DFT results

r2SCAN+rVV10 predicts that triclinic RhBi₂ has a formation energy from the elements of -0.21 eV/atom.